Calculated properties

crystal & system & functional & remark & result \\
\hline
(110) face of bare molybdenum & ordered monolayer of the phosphonic acid C11H25O4P (R-PO(OH)2 → RPO3H* + ½ H2, R = 11-hydroxyundecyl), 4.77 molecules per nm², 1 per cell & rev-vdW-DF2 & - & no. of gauche bonds in tails 0 per cell; mean number of adsorbate–substrate bonds 3 per molecule; mean O_ads–Mo_surf bond length 2.26 Å \\
bare TiN(100) & (benzene)(1,3-cyclohexadiene)ruthenium adsorbed on a full inhibitor layer of aniline (bound by aniline → C6H6N* + ½ H2; 4.5 per nm²), less one molecule per cell,, 1.78 nm² cell, gas at 10 Pa & transition-state theory on optB88-vdW//r2SCAN+rVV10 & not checked against measurements; its electronic state is in doubt; with estimated vibrations & log10 of the equilibrium fractional coverage by the intact molecule at 250 °C, ignoring reactions -6.6 \\